First-principles data

We ran rev-vdW-DF2//PBE0-D3(BJ) on the gas-phase reaction CH3CH(CH3)NCHCH3 → CH3CHCH2 + CH3CHNH (remark: the same calculation in ωB97M-V missed its lab check on main-group barriers) and found that its Eyring activation enthalpy at 298 K (single step) is 233.1 kJ/mol. When the initial uptake of dichlorobis(cyclopentadienyl)hafnium after the inhibitor bis(dimethylamino)dimethylsilane (100 Pa; a layer with a one-molecule gap in each cell wherever it stays) on clean Ru(0001) surface versus an a-HfO₂ surface with 6.7 OH groups per nm² (precursor at 10 Pa) is calculated with transition-state theory on r2SCAN+rVV10 (no better than guessing on published processes) (remark: this method missed its lab check on sticking probabilities; first steps on ideal surfaces, not a film's selectivity; one patch of a glass that a learned potential made; the limits are for a further step that takes 1 s or no time; this approach missed its lab check on selectivity; uptake on HfO2 is rough; uptake on Ru(0001) is rough), the lower bound on the orders of magnitude by which uptake is faster on Ru(0001) than on HfO₂ at 150 °C is -4.0, the lower bound on the orders of magnitude by which uptake is faster on Ru(0001) than on HfO₂ at 250 °C is -1.0, the lower bound on the orders of magnitude by which uptake is faster on Ru(0001) than on HfO₂ at 350 °C is -3.1, the maximum log10 ratio of uptake rates, Ru(0001) over HfO₂, at 150 °C (upper bound) is 6.1, the maximum log10 ratio of uptake rates, Ru(0001) over HfO₂, at 250 °C (upper bound) is 5.8 and the maximum log10 ratio of uptake rates, Ru(0001) over HfO₂, at 350 °C (upper bound) is 5.3.